Formula, Case, Theory, Remark, Result
non-crystalline Hf₂Si₂O₅N₂, "reaction Hf-N + HF → Hf-F + H-N of one molecule with one Hf-N bond, at a representative 2.22 Å Hf–N bond, with the attacked Hf coordinated by 3 O and 4 N, and the leaving N by 4 Hf at 94°, 112° and 113° to that bond", r2SCAN+rVV10, a learned potential made the glass; the molecule splits at another bond first; the attacked bond doesn't fully break, computed zone-center band gap of the reacted supercell 2.92 eV
glassy phosphosilicate network of composition Si₃₂P₄O₇₄ with 0.125 P atoms per Si, "reaction Si-O + NH3 → Si-NH2 + H-O of one molecule with one Si-O bond, at a typical Si–O–Si linkage of 161°, breaking bond 1.6 Å, target Si bonded to 4 O, leaving O to 2 Si", PBE0-D3(BJ) on r2SCAN+rVV10 geometries, the glass is a bond-switching model; the attacked bond doesn't fully break, computed gamma-point energy gap of the simulation cell at the TS geometry 7.13 eV; computed zone-center band gap of the reacted supercell 7.87 eV
amorphous SiOₓ with x = 1.75 (modelled as Si40O70), "reaction Si-Si + HF → Si-F + H-Si of one molecule with one Si-Si bond, at one 2.29 Å bond picked for a low transition state, with the attacked Si bonded to 3 O and 1 Si, and the leaving Si to 3 O and 1 Si at angles of 100°, 109° and 120° to the bond", PBE0-D3(BJ) on r2SCAN+rVV10 geometries, the glass is a bond-switching model, computed Γ-point band gap of the cell before the molecule is introduced 6.75 eV; computed E_g(Γ) of the cell in the reactant complex 6.72 eV; computed gamma-point energy gap of the simulation cell at the TS geometry 6.69 eV; computed zone-center band gap of the reacted supercell 6.71 eV
hydrogenated amorphous SiC with 42 atomic percent hydrogen (simulated as Si₄₀C₄₄H₆₀), "reaction Si-Si + HF → Si-F + H-Si of one molecule with one Si-Si bond, at one representative 2.48 Å bond, attacked Si coordinated to 3 C and 1 Si, leaving Si coordinated to 3 C and 1 Si at 99°, 107° and 110° to that bond", PBE0-D3(BJ) on r2SCAN+rVV10 geometries, the glass is a bond-switching model; the highest of 2 saddles, computed gamma-point energy gap of the simulation cell at the TS geometry 4.26 eV
organosilicate glass (SiCOH) with CH2 as a quarter of its bridges (modelled as Si32C16O48H32), "reaction Si-C + NH3 → Si-NH2 + H-C of one molecule with one Si-C bond, at one 1.87 Å bond picked as typical, with the attacked Si bonded to 2 O and 2 C, and the leaving C to 2 H and 2 Si at angles of 108°, 108° and 120° to the bond", r2SCAN+rVV10, the glass is a bond-switching model, computed Γ-point band gap of the cell before the molecule is introduced 5.35 eV; computed E_g(Γ) of the cell in the reactant complex 5.36 eV; computed gamma-point energy gap of the simulation cell at the TS geometry 3.69 eV; computed zone-center band gap of the reacted supercell 5.17 eV
Si₃₆N₂₂C₂₈H₅₄ model of a-SiCN:H at 39 at% H, "reaction Si-CH3 + HF → Si-F + CH4 of one molecule with one Si-CH3 bond, one bond chosen for a low TS, 1.87 Å long, coordination 2 N + 2 C at the attacked Si and 3 H + 1 Si at the leaving C, angles to the bond at that C 110°, 111°, 113°", PBE0-D3(BJ) on r2SCAN+rVV10 geometries, the glass is a bond-switching model, computed Γ-point band gap of the cell before the molecule is introduced 5.67 eV; computed E_g(Γ) of the cell in the reactant complex 5.69 eV; computed gamma-point energy gap of the simulation cell at the TS geometry 5.67 eV; computed zone-center band gap of the reacted supercell 5.68 eV
"SiO₂ (amorphous, Si:OH = 6:1, model formula Si₃₆O₇₅H₆)", "reaction Si-OH + H2O → Si-OH + H2O of one molecule with one Si-OH bond, attack at Si 4-fold coordinated by O, leaving O linked to 1 H and 1 Si with a 116° bond angle, one 1.62 Å bond chosen for low product energy", r2SCAN+rVV10, the glass is a bond-switching model; leaves out any barrier to the bond's final parting, computed gamma-point energy gap of the simulation cell at the TS geometry 5.79 eV
amorphous SiO2, "reaction Si-O + HCl → Si-Cl + H-O of one molecule with one Si-O bond, at one 1.62 Å bond picked as typical, with the attacked Si bonded to 4 O, and the leaving O to 2 Si at an angle of 140° to the bond", PBE0-D3(BJ) on r2SCAN+rVV10 geometries, a learned potential made the glass; the attacked bond doesn't fully break, computed gamma-point energy gap of the simulation cell at the TS geometry 6.79 eV; computed zone-center band gap of the reacted supercell 7.00 eV
porous organosilicate glass (SiCOH) with a CH3:Si ratio of 2:3 (Si₂₇C₁₈O₄₅H₅₄ model), "reaction Si-CH3 + H2O → Si-OH + CH4 of one molecule with one Si-CH3 bond, one typical bond, r = 1.84 Å, θ(Si–C–X) = 111°/111°/112°, nearest neighbors of attacked Si: 3 O and 1 C, of leaving C: 3 H and 1 Si", PBE0-D3(BJ) on r2SCAN+rVV10 geometries, the glass is a bond-switching model, computed Γ-point band gap of the cell before the molecule is introduced 7.70 eV; computed E_g(Γ) of the cell in the reactant complex 7.55 eV; computed gamma-point energy gap of the simulation cell at the TS geometry 7.21 eV; computed zone-center band gap of the reacted supercell 7.74 eV
Si₄₆N₃₂C₂₆H₂₈ model of a-SiCN:H at 21 at% H, "reaction Si-H + NH3 → Si-NH2 + H2 of one molecule with one Si-H bond, at one 1.49 Å Si–H bond selected for a low transition-state energy, attacked Si coordinated by 1 H and 3 C, leaving H by 1 Si", PBE0-D3(BJ) on r2SCAN+rVV10 geometries, the glass is a bond-switching model; this glass's gap and easiest reactions may be those of defects; the highest of 2 saddles, computed gamma-point energy gap of the simulation cell at the TS geometry 4.30 eV
a-SiN:H with 20 at.% H (Si₄₄N₆₂H₂₆ model), "reaction Si-H + NH3 → Si-NH2 + H2 of one molecule with one Si-H bond, one 1.48 Å bond selected for low TS energy, d(Si–H) = 1.48 Å and d(Si–N) = 1.72, 1.73, 1.75 Å at the attacked Si, leaving H bonded to 1 Si", PBE0-D3(BJ) on r2SCAN+rVV10 geometries, the glass is a bond-switching model; the highest of 2 saddles, computed gamma-point energy gap of the simulation cell at the TS geometry 5.17 eV
amorphous silicon oxyfluoride (SiOF) whose F atomic fraction is 7% (represented by Si₃₆F₈O₆₈), "reaction Si-O + NH3 → Si-NH2 + H-O of one molecule with one Si-O bond, one Si–O–Si linkage of 135° picked for low TS energy, reacting bond 1.61 Å, with 1 F and 3 O on the attacked Si and 2 Si on the leaving O", PBE0-D3(BJ) on r2SCAN+rVV10 geometries, the glass is a bond-switching model, computed Γ-point band gap of the cell before the molecule is introduced 8.41 eV; computed E_g(Γ) of the cell in the reactant complex 7.94 eV; computed gamma-point energy gap of the simulation cell at the TS geometry 7.41 eV; computed zone-center band gap of the reacted supercell 6.91 eV
non-crystalline Y₂Si₂O₇, "reaction Si-O + H2O → Si-OH + H-O of one molecule with one Si-O bond, one reaction site chosen for a low transition state: 1.57 Å bond, attacked Si 4-fold coordinated by O, leaving O linked to 1 Si and 1 Y at 139° from the bond", r2SCAN+rVV10, a learned potential made the glass; the attacked bond doesn't fully break, computed zone-center band gap of the reacted supercell 4.73 eV
non-crystalline LaAlO₃, "reaction La-O + H2O → La-OH + H-O of one molecule with one La-O bond, one bond selected for low TS and product energies, r = 2.22 Å, CN(attacked La) = 6 O, CN(leaving O) = 3 La, angles to the bond at the leaving atom 118° and 127°", PBE0-D3(BJ) on r2SCAN+rVV10 geometries, a learned potential made the glass; the molecule falls apart with no barrier; the attacked bond doesn't fully break, computed zone-center band gap of the reacted supercell 6.17 eV
non-crystalline Si₄O₅N₂, "reaction Si-N + H2O → Si-OH + H-N of one molecule with one Si-N bond, one representative scissile bond of 1.73 Å making angles of 131° and 131° at N, first shells: 2 O and 2 N around the attacked Si, 3 Si around the leaving N", PBE0-D3(BJ) on r2SCAN+rVV10 geometries, a learned potential made the glass, computed Γ-point band gap of the cell before the molecule is introduced 6.07 eV; computed E_g(Γ) of the cell in the reactant complex 6.18 eV
amorphous Al2O3, "reaction Al-O + H2 → Al-H + H-O of one molecule with one Al-O bond, at one 1.83 Å bond picked for a low transition state and for a low product, with the attacked Al bonded to 5 O, and the leaving O to 3 Al at angles of 118° and 148° to the bond", PBE0-D3(BJ) on r2SCAN+rVV10 geometries, a learned potential made the glass, computed Γ-point band gap of the cell before the molecule is introduced 6.23 eV; computed E_g(Γ) of the cell in the reactant complex 6.34 eV; computed gamma-point energy gap of the simulation cell at the TS geometry 6.31 eV; computed zone-center band gap of the reacted supercell 5.69 eV
non-crystalline TiO₂, "reaction Ti-O + HF → Ti-F + H-O of one molecule with one Ti-O bond, at a typical 1.95 Å bond making Ti–O–Ti angles of 107° and 135°, target Ti bonded to 6 O, leaving O to 3 Ti", PBE0-D3(BJ) on r2SCAN+rVV10 geometries, a learned potential made the glass; the molecule splits at another bond first; the attacked bond doesn't fully break, computed zone-center band gap of the reacted supercell 4.87 eV
a-SiBCN containing 8 at.% H (Si₂₈B₂₄N₅₄C₈H₁₀ cell), "reaction B-N + H2 → B-H + H-N of one molecule with one B-N bond, scission of a representative 1.46 Å B–N bond, attacked B attached to 2 N and 1 C, leaving-group N to 2 B and 1 Si at 113° and 137° relative to the scissile bond", PBE0-D3(BJ) on r2SCAN+rVV10 geometries, the glass is a bond-switching model; this glass's gap and easiest reactions may be those of defects, computed Γ-point band gap of the cell before the molecule is introduced 4.30 eV; computed E_g(Γ) of the cell in the reactant complex 4.29 eV; computed gamma-point energy gap of the simulation cell at the TS geometry 4.27 eV; computed zone-center band gap of the reacted supercell 4.31 eV
non-crystalline Si₂N₂O, "reaction Si-N + HF → Si-F + H-N of one molecule with one Si-N bond, at a typical 1.75 Å bond making Si–N–Si angles of 109° and 121°, target Si bonded to 4 N, leaving N to 3 Si", PBE0-D3(BJ) on r2SCAN+rVV10 geometries, a learned potential made the glass; the attacked bond doesn't fully break, computed gamma-point energy gap of the simulation cell at the TS geometry 5.80 eV; computed zone-center band gap of the reacted supercell 5.66 eV
amorphous HfO2, "reaction Hf-O + HCl → Hf-Cl + H-O of one molecule with one Hf-O bond, at one 1.92 Å bond picked for a low transition state and for a low product, with the attacked Hf bonded to 7 O, and the leaving O to 2 Hf at an angle of 113° to the bond", r2SCAN+rVV10, a learned potential made the glass, computed Γ-point band gap of the cell before the molecule is introduced 4.54 eV
non-crystalline Si₃N₄, "reaction Si-N + HCl → Si-Cl + H-N of one molecule with one Si-N bond, at a typical 1.8 Å bond making Si–N–Si angles of 100° and 135°, target Si bonded to 4 N, leaving N to 3 Si", PBE0-D3(BJ) on r2SCAN+rVV10 geometries, a learned potential made the glass; the molecule splits at another bond first, computed zone-center band gap of the reacted supercell 5.34 eV
borophosphosilicate glass (BPSG) with 3 B and 2 P atoms per 14 Si atoms (Si₂₈B₆P₄O₇₅ cell), "reaction B-O + HF → B-F + H-O of one molecule with one B-O bond, attack at B 3-fold coordinated by O, leaving O linked to 1 B and 1 Si with a 134° bond angle, one 1.35 Å bond chosen for low product energy", r2SCAN+rVV10, the glass is a bond-switching model; the attacked bond doesn't fully break, computed gamma-point energy gap of the simulation cell at the TS geometry 5.80 eV; computed zone-center band gap of the reacted supercell 5.80 eV
non-crystalline Zr₂Al₂O₇, "reaction Al-O + NH3 → Al-NH2 + H-O of one molecule with one Al-O bond, breaking one 1.79 Å bond picked to give a low-energy product, where the target Al has 4 bonds to O and the outgoing O has 2 to Al and 1 to Zr, the breaking one meeting the others at 112° and 135°", r2SCAN+rVV10, a learned potential made the glass, computed Γ-point band gap of the cell before the molecule is introduced 4.17 eV; computed E_g(Γ) of the cell in the reactant complex 4.11 eV
"silicon-rich a-SiN:H ([H] = 13 at.%, cell composition Si₅₂N₅₆H₁₆)", "reaction Si-Si + HF → Si-F + H-Si of one molecule with one Si-Si bond, attack on one representative Si center with 1 H, 2 N and 1 Si neighbors, breaking its 2.41 Å bond to Si with 3 N and 1 Si neighbors at 107°, 110° and 111° to that bond", PBE0-D3(BJ) on r2SCAN+rVV10 geometries, the glass is a bond-switching model, computed Γ-point band gap of the cell before the molecule is introduced 4.09 eV; computed E_g(Γ) of the cell in the reactant complex 4.08 eV; computed gamma-point energy gap of the simulation cell at the TS geometry 4.06 eV; computed zone-center band gap of the reacted supercell 4.04 eV
non-crystalline HfAl₂O₅, "reaction Al-O + HF → Al-F + H-O of one molecule with one Al-O bond, at a typical 1.82 Å bond making Al–O–Al angles of 98° and 132°, target Al bonded to 5 O, leaving O to 3 Al", PBE0-D3(BJ) on r2SCAN+rVV10 geometries, a learned potential made the glass, computed Γ-point band gap of the cell before the molecule is introduced 6.57 eV
non-crystalline MgSiO₃, "reaction Si-O + NH3 → Si-NH2 + H-O of one molecule with one Si-O bond, at one 1.56 Å bond picked for a low transition state and for a low product, with the attacked Si bonded to 4 O, and the leaving O to 1 Si and 1 Mg at an angle of 135° to the bond", r2SCAN+rVV10, a learned potential made the glass; the attacked bond doesn't fully break; a higher saddle may lie on the way, computed gamma-point energy gap of the simulation cell at the TS geometry 3.70 eV
non-crystalline GeO₂, "reaction Ge-O + HF → Ge-F + H-O of one molecule with one Ge-O bond, for one 1.76 Å Ge–O bond chosen for its low-energy transition state, attacked Ge coordinated by 4 O, leaving O by 2 Ge, Ge–O–Ge angle 110°", r2SCAN+rVV10, a learned potential made the glass; the attacked bond doesn't fully break, computed gamma-point energy gap of the simulation cell at the TS geometry 3.83 eV; computed zone-center band gap of the reacted supercell 3.82 eV
non-crystalline Al₃O₃N, "reaction Al-O + H2O → Al-OH + H-O of one molecule with one Al-O bond, for a single 1.85 Å bond selected for its low transition-state energy, attacked Al coordinated by 4 O and 1 N, leaving O by 3 Al at 132° and 139° to that bond", r2SCAN+rVV10, a learned potential made the glass, computed Γ-point band gap of the cell before the molecule is introduced 3.63 eV; computed E_g(Γ) of the cell in the reactant complex 3.58 eV; computed zone-center band gap of the reacted supercell 3.78 eV
non-crystalline Sc₂O₃, "reaction Sc-O + H2O → Sc-OH + H-O of one molecule with one Sc-O bond, one typical reaction site, bond length 2.31 Å, first shell of the attacked Sc: 7 O, of the leaving O: 4 Sc at 90°, 100° and 132° to the bond", PBE0-D3(BJ) on r2SCAN+rVV10 geometries, a learned potential made the glass; a higher saddle may lie on the way, computed gamma-point energy gap of the simulation cell at the TS geometry 6.11 eV
amorphous Ga2O3, "reaction Ga-O + H2O → Ga-OH + H-O of one molecule with one Ga-O bond, at one 1.82 Å bond picked as typical, with the attacked Ga bonded to 4 O, and the leaving O to 3 Ga at angles of 119° and 133° to the bond", PBE0-D3(BJ) on r2SCAN+rVV10 geometries, a learned potential made the glass; the attacked bond doesn't fully break, computed gamma-point energy gap of the simulation cell at the TS geometry 4.38 eV; computed zone-center band gap of the reacted supercell 4.38 eV
amorphous As2Se3, "reaction As-As + H2O → As-OH + H-As of one molecule with one As-As bond, at one 2.57 Å bond picked for a low transition state and for a low product, with the attacked As bonded to 2 Se and 1 As, and the leaving As to 2 Se and 1 As at angles of 97° and 98° to the bond", r2SCAN+rVV10, a learned potential made the glass; a higher saddle may lie on the way, computed gamma-point energy gap of the simulation cell at the TS geometry 1.38 eV
non-crystalline Nb₂O₅, "reaction Nb-O + H2O → Nb-OH + H-O of one molecule with one Nb-O bond, at a typical Nb–O–Nb linkage of 110°, breaking bond 2.05 Å, target Nb bonded to 7 O, leaving O to 2 Nb", r2SCAN+rVV10, a learned potential made the glass, computed Γ-point band gap of the cell before the molecule is introduced 3.07 eV; computed E_g(Γ) of the cell in the reactant complex 3.06 eV